Computed values

Calculations on Ce:MgZnO₂ (Pmc2₁) at [Ce] = 6.6×10²⁰ cm⁻³, i.e. 3.12% of the Mg sites (ordered alloy supercell, periodic charge-neutral doping, pristine r2SCAN lattice constants, SOC not included) with r2SCAN (remark: not checked against measurements) yield a dopant scattering potential for electrons (rms matrix element times cell volume, between states 0.56 Å⁻¹ apart and 0.78 eV from the band edge) of 65 eV Å³.